| Formula | Space group | Case | Theory | Remark | Result |
|---|---|---|---|---|---|
| osbornite (titanium(III) nitride) | - | point defect Sb$_\text{Ti}$ | DFT (PBEsol) | not checked against measurements | formation energy change ΔE$_{form}$ for a -1.5% hydrostatic change in cell volume 239 meV; formation energy change ΔE$_{form}$ for a +1.5% hydrostatic change in cell volume -238 meV; strain-induced change in formation energy, (001) biaxial strain of -2% 509 meV; strain-induced change in formation energy, (001) biaxial strain of +2% -505 meV; strain-induced shift in formation energy, uniaxial stress along [100], ε = -1% 106 meV; strain-induced shift in formation energy, uniaxial stress along [100], ε = +1% -106 meV |
| 4H-carborundum | P6$_3$mc | (N$_\text{C}$ + F$_\text{i}$) complex, global-minimum configuration found for each charge state | hybrid DFT (HSE06) | the pair may not be bound; not checked against measurements | change in defect formation energy at -1.5% volumetric strain under hydrostatic deformation, charge state +2, Fermi level at the VBM 156 meV; change in defect formation energy at +1.5% volumetric strain under hydrostatic deformation, charge state +2, Fermi level at the VBM -151 meV; formation enthalpy change of the defect in charge state +2 with -2% equibiaxial strain in the (001) plane, Fermi energy at the valence-band edge 189 meV; formation enthalpy change of the defect in charge state +2 with +2% equibiaxial strain in the (001) plane, Fermi energy at the valence-band edge 141 meV; ΔE$_{form}$ (-1% strain, uniaxial stress ∥ [100], q = +2, E$_F$ at VBM, most stable orientation) 138 meV; ΔE$_{form}$ (+1% strain, uniaxial stress ∥ [100], q = +2, E$_F$ at VBM, most stable orientation) 62 meV |
| alpha-quartz silicon(IV) oxide | - | (V$_\text{O}$ + V$_\text{O}$) complex, global-minimum configuration found for each charge state | hybrid DFT (HSE06) | the supercell may bias an open shell's anisotropy; not checked against measurements | change in defect formation energy at -1.5% volumetric strain under hydrostatic deformation, charge state -1, Fermi level at the VBM -37 meV; change in defect formation energy at +1.5% volumetric strain under hydrostatic deformation, charge state -1, Fermi level at the VBM 35 meV; formation enthalpy change of the defect in charge state -1 with -2% equibiaxial strain in the (001) plane, Fermi energy at the valence-band edge -127 meV; formation enthalpy change of the defect in charge state -1 with +2% equibiaxial strain in the (001) plane, Fermi energy at the valence-band edge 109 meV; ΔE$_{form}$ (-1% strain, uniaxial stress ∥ [100], q = -1, E$_F$ at VBM, most stable orientation) -34 meV; ΔE$_{form}$ (+1% strain, uniaxial stress ∥ [100], q = -1, E$_F$ at VBM, most stable orientation) 13 meV |
| alpha-quartz germanium(IV) oxide | - | point defect V$_\text{O}$, global-minimum configuration found for each charge state | hybrid DFT (HSE06) | not checked against measurements | formation energy change ΔE$_{form}$ of the defect in charge state 0 for a -1.5% hydrostatic change in cell volume -36 meV; formation energy change ΔE$_{form}$ of the defect in charge state 0 for a +1.5% hydrostatic change in cell volume 35 meV; ΔE$_{form}$ (-2% biaxial strain, (001) plane, q = 0) -52 meV; ΔE$_{form}$ (+2% biaxial strain, (001) plane, q = 0) 49 meV; change in defect formation energy at -1% strain under uniaxial stress along [100] for charge state 0, most favorable orientation -20 meV; change in defect formation energy at +1% strain under uniaxial stress along [100] for charge state 0, most favorable orientation 2 meV |
| bixbyite In2O3 | Ia-3 | Y on In's site, in its lowest form at each charge | hybrid DFT (HSE06) | not checked against measurements | formation energy change ΔE$_{form}$ of the defect in charge state 0 for a -1.5% hydrostatic change in cell volume 75 meV; formation energy change ΔE$_{form}$ of the defect in charge state 0 for a +1.5% hydrostatic change in cell volume -72 meV; ΔE$_f$ at -2% biaxial strain in the (001) plane, lowest-energy defect orientation, q = 0 86 meV; ΔE$_f$ at +2% biaxial strain in the (001) plane, lowest-energy defect orientation, q = 0 -116 meV; change in defect formation energy at -1% strain under uniaxial stress along [110] for charge state 0, most favorable orientation -1 meV; change in defect formation energy at +1% strain under uniaxial stress along [110] for charge state 0, most favorable orientation -32 meV |
| fluorite-type nickel disilicide | - | point defect P$_\text{Ni}$ | DFT (PBEsol) | not checked against measurements | formation energy change ΔE$_{form}$ for a -1.5% hydrostatic change in cell volume 128 meV; formation energy change ΔE$_{form}$ for a +1.5% hydrostatic change in cell volume -127 meV; strain-induced change in formation energy, (001) biaxial strain of -2% 259 meV; strain-induced change in formation energy, (001) biaxial strain of +2% 34 meV; strain-induced shift in formation energy, uniaxial stress along [100], ε = -1% 30 meV; strain-induced shift in formation energy, uniaxial stress along [100], ε = +1% 2 meV |
| face-centered cubic platinum | - | point defect Ir$_\text{Pt}$ | DFT (PBEsol) | this method missed its lab check | formation energy change ΔE$_{form}$ for a -1.5% hydrostatic change in cell volume -27 meV; formation energy change ΔE$_{form}$ for a +1.5% hydrostatic change in cell volume 27 meV; strain-induced change in formation energy, (111) biaxial strain of -2% -8 meV; strain-induced change in formation energy, (111) biaxial strain of +2% 45 meV; strain-induced shift in formation energy, uniaxial stress along [100], ε = -1% -2 meV; strain-induced shift in formation energy, uniaxial stress along [100], ε = +1% 4 meV |
| fluorite-type CoSi2 | Fm-3m | C on Si's site | DFT (PBEsol) | not checked against measurements | formation energy change ΔE$_{form}$ for a -1.5% hydrostatic change in cell volume -126 meV; formation energy change ΔE$_{form}$ for a +1.5% hydrostatic change in cell volume 115 meV; strain-induced change in formation energy, (001) biaxial strain of +2% 110 meV; strain-induced shift in formation energy, uniaxial stress along [100], ε = -1% -20 meV; strain-induced shift in formation energy, uniaxial stress along [100], ε = +1% 19 meV |
| indium gallium zinc oxide (InGaZnO$_4$) | P2/m | point defect F$_\text{i}$, ordered cations, ground-state configuration in each charge state | hybrid DFT (HSE06) | the same atoms are lower as another defect; the supercell may bias an open shell's anisotropy; not checked against measurements | change in defect formation energy at -1.5% volumetric strain under hydrostatic deformation, charge state +1, Fermi level at the VBM 211 meV; change in defect formation energy at +1.5% volumetric strain under hydrostatic deformation, charge state +1, Fermi level at the VBM -209 meV; formation enthalpy change of the defect in charge state +1 with -2% equibiaxial strain in the (001) plane, Fermi energy at the valence-band edge 326 meV; formation enthalpy change of the defect in charge state +1 with +2% equibiaxial strain in the (001) plane, Fermi energy at the valence-band edge -278 meV; formation energy relative to the unstrained crystal at -1% strain under [100] uniaxial stress, charge +1, Fermi energy at the valence band edge 52 meV; formation energy relative to the unstrained crystal at +1% strain under [100] uniaxial stress, charge +1, Fermi energy at the valence band edge -54 meV |
| c-boron nitride | - | (O$_\text{N}$ + H$_\text{i}$) complex, global-minimum configuration found for each charge state | hybrid DFT (HSE06) | not checked against measurements | formation energy change ΔE$_{form}$ of the defect in charge state 0 for a -1.5% hydrostatic change in cell volume 175 meV; formation energy change ΔE$_{form}$ of the defect in charge state 0 for a +1.5% hydrostatic change in cell volume -173 meV; ΔE$_f$ at -2% biaxial strain in the (001) plane, lowest-energy defect orientation, q = 0 362 meV; ΔE$_f$ at +2% biaxial strain in the (001) plane, lowest-energy defect orientation, q = 0 -361 meV; change in defect formation energy at -1% strain under uniaxial stress along [110] for charge state 0, most favorable orientation 56 meV; change in defect formation energy at +1% strain under uniaxial stress along [110] for charge state 0, most favorable orientation -130 meV |
| elemental silicon-I | - | point defect Ta$_\text{i}$, global-minimum configuration found for each charge state | hybrid DFT (HSE06) | the spin is unsure | change in defect formation energy at -1.5% volumetric strain under hydrostatic deformation, charge state +1, Fermi level at the VBM 85 meV; change in defect formation energy at +1.5% volumetric strain under hydrostatic deformation, charge state +1, Fermi level at the VBM -79 meV; formation energy shift for q = +1 at E$_F$ = E$_V$ under -2% in-plane biaxial strain on (001), energetically preferred orientation 215 meV; formation energy shift for q = +1 at E$_F$ = E$_V$ under +2% in-plane biaxial strain on (001), energetically preferred orientation 16 meV; ΔE$_{form}$ (-1% strain, uniaxial stress ∥ [110], q = +1, E$_F$ at VBM, most stable orientation) 102 meV; ΔE$_{form}$ (+1% strain, uniaxial stress ∥ [110], q = +1, E$_F$ at VBM, most stable orientation) 3 meV |
| C54 titanium disilicide | - | point defect Sn$_\text{Si}$ | DFT (PBEsol) | not checked against measurements | formation energy change ΔE$_{form}$ for a -1.5% hydrostatic change in cell volume 144 meV; formation energy change ΔE$_{form}$ for a +1.5% hydrostatic change in cell volume -140 meV; strain-induced change in formation energy, (001) biaxial strain of -2% 331 meV; strain-induced change in formation energy, (001) biaxial strain of +2% -300 meV; strain-induced shift in formation energy, uniaxial stress along [100], ε = -1% 74 meV; strain-induced shift in formation energy, uniaxial stress along [100], ε = +1% -73 meV |
| alpha-aluminum(III) oxide | - | point defect Ge$_\text{Al}$, global-minimum configuration found for each charge state | hybrid DFT (HSE06) | not checked against measurements | change in defect formation energy at -1.5% volumetric strain under hydrostatic deformation, charge state -1, Fermi level at the VBM 301 meV; change in defect formation energy at +1.5% volumetric strain under hydrostatic deformation, charge state -1, Fermi level at the VBM -297 meV; formation enthalpy change of the defect in charge state -1 with -2% equibiaxial strain in the (001) plane, Fermi energy at the valence-band edge 726 meV; formation enthalpy change of the defect in charge state -1 with +2% equibiaxial strain in the (001) plane, Fermi energy at the valence-band edge -933 meV; formation energy relative to the unstrained crystal at -1% strain under [100] uniaxial stress, charge -1, Fermi energy at the valence band edge 122 meV; formation energy relative to the unstrained crystal at +1% strain under [100] uniaxial stress, charge -1, Fermi energy at the valence band edge -170 meV |
| baddeleyite-type hafnium(IV) oxide | - | (Si$_\text{Hf}$ + O$_\text{i}$) complex, global-minimum configuration found for each charge state | hybrid DFT (HSE06) | the supercell may bias an open shell's anisotropy; not checked against measurements | change in defect formation energy at -1.5% volumetric strain under hydrostatic deformation, charge state +1, Fermi level at the VBM 1 meV; change in defect formation energy at +1.5% volumetric strain under hydrostatic deformation, charge state +1, Fermi level at the VBM -16 meV; formation enthalpy change of the defect in charge state +1 with -2% equibiaxial strain in the (001) plane, Fermi energy at the valence-band edge -360 meV; formation enthalpy change of the defect in charge state +1 with +2% equibiaxial strain in the (001) plane, Fermi energy at the valence-band edge 180 meV; formation energy relative to the unstrained crystal at -1% strain under [100] uniaxial stress, charge +1, Fermi energy at the valence band edge -72 meV; formation energy relative to the unstrained crystal at +1% strain under [100] uniaxial stress, charge +1, Fermi energy at the valence band edge 71 meV |
| nickel (Ni) | Fm$\bar{3}$m | point defect Mg$_\text{Ni}$ | RPBE | this method missed its lab check | formation energy change ΔE$_{form}$ for a -1.5% hydrostatic change in cell volume 82 meV; formation energy change ΔE$_{form}$ for a +1.5% hydrostatic change in cell volume -82 meV; strain-induced change in formation energy, (111) biaxial strain of -2% 160 meV; strain-induced change in formation energy, (111) biaxial strain of +2% -152 meV; strain-induced shift in formation energy, uniaxial stress along [100], ε = -1% 15 meV; strain-induced shift in formation energy, uniaxial stress along [100], ε = +1% -16 meV |
| B31 nickel monosilicide | - | point defect Mn$_\text{Ni}$ | DFT (PBEsol) | not checked against measurements | formation energy change ΔE$_{form}$ for a -1.5% hydrostatic change in cell volume 21 meV; formation energy change ΔE$_{form}$ for a +1.5% hydrostatic change in cell volume -21 meV; strain-induced change in formation energy, (001) biaxial strain of +2% 59 meV; strain-induced shift in formation energy, uniaxial stress along [100], ε = -1% 18 meV; strain-induced shift in formation energy, uniaxial stress along [100], ε = +1% -19 meV |
| hafnon (hafnium(IV) silicate) | - | point defect N$_\text{O}$, global-minimum configuration found for each charge state | hybrid DFT (HSE06) | the supercell may bias an open shell's anisotropy; not checked against measurements | formation energy change ΔE$_{form}$ of the defect in charge state 0 for a -1.5% hydrostatic change in cell volume 57 meV; formation energy change ΔE$_{form}$ of the defect in charge state 0 for a +1.5% hydrostatic change in cell volume -55 meV; ΔE$_{form}$ (-2% biaxial strain, (001) plane, q = 0) 98 meV; ΔE$_{form}$ (+2% biaxial strain, (001) plane, q = 0) -76 meV; change in defect formation energy at -1% strain under uniaxial stress along [100] for charge state 0, most favorable orientation -3 meV; change in defect formation energy at +1% strain under uniaxial stress along [100] for charge state 0, most favorable orientation -44 meV |
| β-trisilicon tetranitride | - | (Mg$_\text{Si}$ + O$_\text{i}$) complex, global-minimum configuration found for each charge state | hybrid DFT (HSE06) | the supercell may bias an open shell's anisotropy; not checked against measurements | change in defect formation energy at -1.5% volumetric strain under hydrostatic deformation, charge state -1, Fermi level at the VBM 294 meV; change in defect formation energy at +1.5% volumetric strain under hydrostatic deformation, charge state -1, Fermi level at the VBM -296 meV; formation enthalpy change of the defect in charge state -1 with -2% equibiaxial strain in the (001) plane, Fermi energy at the valence-band edge 479 meV; formation enthalpy change of the defect in charge state -1 with +2% equibiaxial strain in the (001) plane, Fermi energy at the valence-band edge -541 meV; ΔE$_{form}$ (-1% strain, uniaxial stress ∥ [100], q = -1, E$_F$ at VBM, most stable orientation) 50 meV; ΔE$_{form}$ (+1% strain, uniaxial stress ∥ [100], q = -1, E$_F$ at VBM, most stable orientation) -105 meV |
| monoclinic ZrO2 | P21/c | Si on Zr's site next to interstitial O, in its lowest form at each charge | hybrid DFT (HSE06) | not checked against measurements | change in defect formation energy at -1.5% volumetric strain under hydrostatic deformation, charge state -2, Fermi level at the VBM -49 meV; change in defect formation energy at +1.5% volumetric strain under hydrostatic deformation, charge state -2, Fermi level at the VBM 73 meV; formation enthalpy change of the defect in charge state -2 with -2% equibiaxial strain in the (001) plane, Fermi energy at the valence-band edge 54 meV; formation enthalpy change of the defect in charge state -2 with +2% equibiaxial strain in the (001) plane, Fermi energy at the valence-band edge -18 meV; formation energy relative to the unstrained crystal at -1% strain under [100] uniaxial stress, charge -2, Fermi energy at the valence band edge 10 meV; formation energy relative to the unstrained crystal at +1% strain under [100] uniaxial stress, charge -2, Fermi energy at the valence band edge -12 meV |
| B2 nickel monoaluminide | Pm$\bar{3}$m | point defect Ag$_\text{Ni}$ | DFT (PBEsol) | not checked against measurements | formation energy change ΔE$_{form}$ for a -1.5% hydrostatic change in cell volume 132 meV; formation energy change ΔE$_{form}$ for a +1.5% hydrostatic change in cell volume -127 meV; strain-induced change in formation energy, (001) biaxial strain of -2% 127 meV; strain-induced change in formation energy, (001) biaxial strain of +2% -114 meV; strain-induced shift in formation energy, uniaxial stress along [100], ε = -1% 18 meV; strain-induced shift in formation energy, uniaxial stress along [100], ε = +1% -18 meV |
| carbon (C) | Fd$\bar{3}$m | point defect F$_\text{C}$, global-minimum configuration found for each charge state | hybrid DFT (HSE06) | - | formation energy change ΔE$_{form}$ of the defect in charge state 0 for a -1.5% hydrostatic change in cell volume 306 meV; formation energy change ΔE$_{form}$ of the defect in charge state 0 for a +1.5% hydrostatic change in cell volume -304 meV; ΔE$_f$ at -2% biaxial strain in the (001) plane, lowest-energy defect orientation, q = 0 699 meV; ΔE$_f$ at +2% biaxial strain in the (001) plane, lowest-energy defect orientation, q = 0 -761 meV; change in defect formation energy at -1% strain under uniaxial stress along [110] for charge state 0, most favorable orientation 148 meV; change in defect formation energy at +1% strain under uniaxial stress along [110] for charge state 0, most favorable orientation -210 meV |
| zinc-blende SiGe | F-43m | Pt on Si's site, an ordered alloy, in its lowest form at each charge | hybrid DFT (HSE06) | the same atoms are lower as another defect; the spin is unsure; not checked against measurements | formation energy change ΔE$_{form}$ of the defect in charge state 0 for a -1.5% hydrostatic change in cell volume 5 meV; formation energy change ΔE$_{form}$ of the defect in charge state 0 for a +1.5% hydrostatic change in cell volume -5 meV; ΔE$_f$ at -2% biaxial strain in the (001) plane, lowest-energy defect orientation, q = 0 -334 meV; ΔE$_f$ at +2% biaxial strain in the (001) plane, lowest-energy defect orientation, q = 0 -165 meV; change in defect formation energy at -1% strain under uniaxial stress along [110] for charge state 0, most favorable orientation -75 meV; change in defect formation energy at +1% strain under uniaxial stress along [110] for charge state 0, most favorable orientation -78 meV |
| alpha-beryllium monoxide | - | point defect V$_\text{Be}$, global-minimum configuration found for each charge state | hybrid DFT (HSE06) | not checked against measurements | formation energy change ΔE$_{form}$ of the defect in charge state 0 for a -1.5% hydrostatic change in cell volume 55 meV; formation energy change ΔE$_{form}$ of the defect in charge state 0 for a +1.5% hydrostatic change in cell volume -64 meV; ΔE$_{form}$ (-2% biaxial strain, (001) plane, q = 0) 129 meV; ΔE$_{form}$ (+2% biaxial strain, (001) plane, q = 0) -208 meV; change in defect formation energy at -1% strain under uniaxial stress along [100] for charge state 0, most favorable orientation 11 meV; change in defect formation energy at +1% strain under uniaxial stress along [100] for charge state 0, most favorable orientation -62 meV |
| wurtzite zinc monoxide | - | point defect Cu$_\text{Zn}$, global-minimum configuration found for each charge state | hybrid DFT (HSE06) | not checked against measurements | change in defect formation energy at -1.5% volumetric strain under hydrostatic deformation, charge state +1, Fermi level at the VBM 7 meV; change in defect formation energy at +1.5% volumetric strain under hydrostatic deformation, charge state +1, Fermi level at the VBM -9 meV; formation enthalpy change of the defect in charge state +1 with -2% equibiaxial strain in the (001) plane, Fermi energy at the valence-band edge -25 meV; formation enthalpy change of the defect in charge state +1 with +2% equibiaxial strain in the (001) plane, Fermi energy at the valence-band edge -90 meV; ΔE$_{form}$ (-1% strain, uniaxial stress ∥ [100], q = +1, E$_F$ at VBM, most stable orientation) 9 meV; ΔE$_{form}$ (+1% strain, uniaxial stress ∥ [100], q = +1, E$_F$ at VBM, most stable orientation) -21 meV |